DFT results

- tetragonal EuHBr (space group P4/nmm, no. 129), S substitutional on Br, 1 in 8: r²SCAN total spin moment m_s of the cell 55 Bohr magnetons, max. atomic spin moment m_s 6.766 Bohr magnetons
- triclinic Sc5Cu5O13 (space group P1, no. 1), Y substitutional on Sc (site 3 of 5), 10% Y: r²SCAN total spin moment m_s of the cell 4 Bohr magnetons, max. atomic spin moment m_s 0.595 Bohr magnetons